Simulation summary

[r2SCAN-L] Au3SnBiSb (Cmcm) (remark: doubtful: the cell and its end members may not have kept one structure): alloy formation enthalpy from the I4/mmm parent compounds Au3SnSb2 and Au3SnBi2 = 4.305 meV atom⁻¹